Computed values

r2SCAN + spin-orbit coupling gives valence-band holes in ilmenite-type LiAsO3 (No. 148) a Seebeck coefficient at 600 K (doping 1e+18 per cm³) of 876 μV/K, a Seebeck coefficient at 600 K (doping 1e+19 per cm³) of 678 μV/K, a Seebeck coefficient at 600 K (doping 1e+20 per cm³) of 480 μV/K and a Seebeck coefficient at 600 K (doping 1e+21 per cm³) of 282 μV/K.
r2SCAN + spin-orbit coupling predicts that electrons in La2Ti3O9 (P-1) has a Seebeck coefficient at 600 K (doping 1e+18 per cm³) of -714 μV/K, a Seebeck coefficient at 600 K (doping 1e+19 per cm³) of -516 μV/K, a Seebeck coefficient at 600 K (doping 1e+20 per cm³) of -316 μV/K and a Seebeck coefficient at 600 K (doping 1e+21 per cm³) of -108 μV/K.
r2SCAN + spin-orbit coupling predicts that valence-band holes in AgGaAl4S8 (No. 111) has a Seebeck coefficient at 600 K (doping 1e+18 per cm³) of 719 μV/K, a Seebeck coefficient at 600 K (doping 1e+19 per cm³) of 520 μV/K, a Seebeck coefficient at 600 K (doping 1e+20 per cm³) of 322 μV/K and a Seebeck coefficient at 600 K (doping 1e+21 per cm³) of 128 μV/K.
r2SCAN + spin-orbit coupling gives holes in Nd2Ti2O5S2 (I4/mmm) (remark: The undoped crystal's own electrons and holes change the coefficient by 10 μV/K or more up to 10¹⁸ per cm³ at 900 K, and the second set's often at heavier doping and lower temperature too. Those values hang on the gap, and on giving electrons and holes the same relaxation time. r2SCAN usually makes a gap too narrow. In the DFT code and without spin-orbit coupling, HSE06 gives these bands a gap of 2.02 eV) a Seebeck coefficient at 600 K (doping 1e+18 per cm³) of 574 μV/K, a Seebeck coefficient at 600 K (doping 1e+19 per cm³) of 377 μV/K, a Seebeck coefficient at 600 K (doping 1e+20 per cm³) of 192 μV/K and a Seebeck coefficient at 600 K (doping 1e+21 per cm³) of 100 μV/K.
r2SCAN + spin-orbit coupling gives valence-band holes in AgAuF6 (No. 148) (remark: The undoped crystal's own electrons and holes change the coefficient by 10 μV/K or more up to 10¹⁸ per cm³ at 600 K and up to 10¹⁹ at 900 K, and the second set's often at heavier doping and lower temperature too. Those values hang on the gap, and on giving electrons and holes the same relaxation time. r2SCAN usually makes a gap too narrow. HSE06 gives these bands a gap of 1.39 eV) a Seebeck coefficient at 600 K (doping 1e+18 per cm³) of 678 μV/K, a Seebeck coefficient at 600 K (doping 1e+19 per cm³) of 586 μV/K, a Seebeck coefficient at 600 K (doping 1e+20 per cm³) of 389 μV/K and a Seebeck coefficient at 600 K (doping 1e+21 per cm³) of 192 μV/K.
r2SCAN + spin-orbit coupling gives holes in SrSi2 (P4332) (remark: The undoped crystal's own electrons and holes change the coefficient by 10 μV/K or more up to 10²⁰ per cm³ at 300 K, up to 10²⁰ at 600 K and up to 10²⁰ at 900 K, and the second set's often at heavier doping and lower temperature too. Those values hang on the overlap, and on giving electrons and holes the same relaxation time. r2SCAN can close a real gap. HSE06 gives these bands a gap of 0.05 eV) a Seebeck coefficient at 600 K (doping 1e+18 per cm³) of 62 μV/K, a Seebeck coefficient at 600 K (doping 1e+19 per cm³) of 64 μV/K, a Seebeck coefficient at 600 K (doping 1e+20 per cm³) of 78 μV/K and a Seebeck coefficient at 600 K (doping 1e+21 per cm³) of 52 μV/K.
HSE06 + spin-orbit coupling predicts that valence-band holes in SrHfO3 (No. 63) has a Seebeck coefficient at 600 K (doping 1e+18 per cm³) of 804 μV/K, a Seebeck coefficient at 600 K (doping 1e+19 per cm³) of 606 μV/K, a Seebeck coefficient at 600 K (doping 1e+20 per cm³) of 409 μV/K and a Seebeck coefficient at 600 K (doping 1e+21 per cm³) of 223 μV/K.
HSE06 + spin-orbit coupling predicts that valence-band holes in BiNbO4 (No. 15) has a Seebeck coefficient at 600 K (doping 1e+18 per cm³) of 683 μV/K, a Seebeck coefficient at 600 K (doping 1e+19 per cm³) of 485 μV/K, a Seebeck coefficient at 600 K (doping 1e+20 per cm³) of 291 μV/K and a Seebeck coefficient at 600 K (doping 1e+21 per cm³) of 113 μV/K.
r2SCAN + spin-orbit coupling predicts that valence-band holes in Cu2CdSnSeS3 (No. 8) (remark: The undoped crystal's own electrons and holes change the coefficient by 10 μV/K or more up to 10¹⁸ per cm³ at 300 K, up to 10¹⁹ at 600 K and up to 10²⁰ at 900 K, and the second set's often at heavier doping and lower temperature too. Those values, of which some even have their sign reversed, hang on the gap, and on giving electrons and holes the same relaxation time. r2SCAN usually makes a gap too narrow. HSE06 gives these bands a gap of 0.97 eV) has a Seebeck coefficient at 600 K (doping 1e+18 per cm³) of -100 μV/K, a Seebeck coefficient at 600 K (doping 1e+19 per cm³) of 254 μV/K, a Seebeck coefficient at 600 K (doping 1e+20 per cm³) of 301 μV/K and a Seebeck coefficient at 600 K (doping 1e+21 per cm³) of 131 μV/K.
r2SCAN + spin-orbit coupling gives valence-band holes in vendidaite (Al2(SO4)(OH)3Cl·6H2O) (remark: The holes are so heavy that they may hop rather than move in bands, which the calculation assumes) a Seebeck coefficient at 600 K (doping 1e+18 per cm³) of 815 μV/K, a Seebeck coefficient at 600 K (doping 1e+19 per cm³) of 616 μV/K, a Seebeck coefficient at 600 K (doping 1e+20 per cm³) of 418 μV/K and a Seebeck coefficient at 600 K (doping 1e+21 per cm³) of 219 μV/K.
HSE06 + spin-orbit coupling predicts that electrons in the conduction band of K2Cu2ThS4 (No. 12) has a Seebeck coefficient at 600 K (doping 1e+18 per cm³) of -614 μV/K, a Seebeck coefficient at 600 K (doping 1e+19 per cm³) of -416 μV/K, a Seebeck coefficient at 600 K (doping 1e+20 per cm³) of -219 μV/K and a Seebeck coefficient at 600 K (doping 1e+21 per cm³) of -52 μV/K.
r2SCAN + spin-orbit coupling gives electrons in the conduction band of SrTa2O3(PO4)2 (No. 166) a Seebeck coefficient at 600 K (doping 1e+18 per cm³) of -617 μV/K, a Seebeck coefficient at 600 K (doping 1e+19 per cm³) of -420 μV/K, a Seebeck coefficient at 600 K (doping 1e+20 per cm³) of -234 μV/K and a Seebeck coefficient at 600 K (doping 1e+21 per cm³) of -138 μV/K.